Computed values

With Boltzmann equation in r2SCAN, we obtain for wurtz-stannite Ag2CdS4Si a coherence fraction κC/(κP + κC) at 300 K from r2SCAN BTE calculations of 19.78 %, a κph anisotropy ratio (max/min, 300 K, r2SCAN-BTE) of 1.29, a minimum principal component of κph(300 K) from the BTE at the r²SCAN level of 0.62 W/m-K, a ⟨Γ/ω⟩ (phonon BTE, r2SCAN, 300 K) of 4.90 % and a r2SCAN BTE lattice thermal conductivity at 300 K, averaged over x, y and z of 0.73 W/m-K. Calculations on orthorhombic strontium lanthanum oxide (Sr2La2O5) [Cmce, No. 64] with HSE06, of the electrons alone, at long wavelengths yield a birefringence δ of 0.058 and an optical index n of 1.998. With DFT-r2SCAN, we obtain for a (110)-oriented surface of monoclinic ClMoO4Tm [C2/m, No. 12] a γ_surf of 0.49 J m⁻². Calculations on tetragonal ordered Cd0.5Zn0.5S [P-4m2, No. 115] with r2SCAN+rVV10 yield a bulk modulus of 71 GPa. Calculations on Cu2GeTeSe2 [Cmc21] with HSE06 with independent particles yield an ε∞ (HSE06-IPA) of 9.47 and an α at 248 nm based on the HSE06 electronic structure of 91.49 per μm. Calculations on tetragonal intermetallic TiTa4Nb4 [I4/mmm, No. 139] with DFT-r2SCAN yield a formation enthalpy of 0.02 eV/atom. With DFT-HSE06, we obtain for orthorhombic magnesium beryllium selenide (MgBe2Se3) [Cmc2_1, No. 36] a calculated direct band gap of 4.45 eV, a calculated density of 3.91 g/cm^3 and a decomposition energy ΔEd (compound minus competing phases) of 33 meV atom⁻¹. With DFT-r2SCAN, we obtain for a (102)-oriented surface of tetragonal Ga2MgN4Si [I-42m, No. 121] an IP of 5.28 eV. Calculations on monoclinic P2Se3 [P2_1/c, No. 14] with r2SCAN+rVV10 yield a calculated density of 3.93 g/cm^3, a decomposition energy ΔEd (compound minus competing phases) of -2 meV atom⁻¹ and a cohesive energy of the solid of 3.11 eV/atom. Calculations on BaAgP [P63/mmc] with a thermal average over PBEsol's bands (fitted to HSE06's, with spin-orbit coupling) yield an electron conductivity effective mass (HSE06) of 0.520 mₑ. With DFT-r2SCAN, we obtain for orthorhombic hafnium zinc nitride (Hf4ZnN2) [Cmcm, No. 63] a calculated density of 12.88 g/cm^3, a decomposition energy ΔEd (compound minus competing phases) of 10 meV atom⁻¹, a cohesive energy of the solid of 6.45 eV/atom and a density of states at the Fermi level of 0.26 per eV per atom. With DFT-HSE06, we obtain for wurtzite GaN a calculated direct band gap of 3.24 eV. In experiments on it, the band gap is 3.4 eV (wurtzite, at Γ).